With r2SCAN+rVV10, we obtain for monoclinic Pd4AgNa7Te7Se in No. 8 a modulus of rigidity of 12 GPa.

With HSE, we obtain for monoclinic Cu2TbAg6K5F32 in No. 5 a volume per atom of 16.6 Å³/atom.

With HSE, we obtain for triclinic CrFe5Ni3Li6O15 in No. 2 (remark: the magnetic order is undecided) a net spin moment of 1.07 Bohr magnetons per atom.

With r²SCAN, we obtain for the (10-12) surface of Co3Ni6Pd2H5 in P-3m1 a γ_surf of 1.56 J m-2.

With r²SCAN, we obtain for orthorhombic W5SrSi3 in No. 74 a net spin moment of 0.00 Bohr magnetons per atom.

With r²SCAN, we obtain for Zn3MnVN4 in P-4 a formation enthalpy of -0.43 eV/atom.

With r²SCAN, we obtain for triclinic CaAs2P in No. 2 a modulus of rigidity of 27 GPa and a Young modulus of 68 GPa.

With r2SCAN+rVV10, we obtain for monoclinic Sn2MgBaSe6 in No. 14 a ρ of 4.77 g/cm³, an energy relative to competing phases of 31 meV per atom and a cohesive energy of the solid of 3.75 eV/atom.

Calculations on triclinic ZrZnBa2S5 in No. 2 with r²SCAN yield a calculated Eg of 1.31 eV.

Calculations on zinc blende CoO in No. 216 with r2SCAN+U yield a calculated Eg of 1.47 eV.

With r²SCAN, we obtain for VAsO5 in C2 a net spin moment of 0.00 Bohr magnetons per atom.

With r²SCAN, we obtain for Zr7B8N3 in R-3m a ρ of 6.50 g/cm³, an energy relative to competing phases of 5 meV per atom, a cohesive energy of the solid of 7.12 eV/atom and a density of states at the Fermi level of 0.13 per eV per atom.

Calculations on β-SnSe with G0W0 with spin-orbit coupling yield a calculated Eg of 0.64 eV. Measurements on SnSe (orthorhombic distorted rocksalt) find a band gap of 0.9 eV.

Calculations on orthorhombic Pt2Ni in No. 71 (double counting: fixed, bands: pbesol, kelvin: 600) with PBEsol+DMFT at 600 K with a fixed double counting, paramagnetic yield a DMFT gap in the paramagnetic phase of 0.0 eV, a m*/m_band (DMFT) of 1.40, a γ_DMFT per f.u. of 20.7 mJ/(mol K²), a DMFT long-time local moment along one axis in the paramagnetic state, maximum over sites of 0.30 Bohr magnetons and a maximum DMFT instantaneous local moment √⟨m_z²⟩ of 1.07 Bohr magnetons.

Calculations on MgRu in P21 with r²SCAN yield a net spin moment of 0.00 Bohr magnetons per atom.

With r²SCAN, we obtain for tetragonal BeMn2As2 in No. 137 a ρ of 4.99 g/cm³, an energy relative to competing phases of 88 meV per atom and a cohesive energy of the solid of 3.48 eV/atom.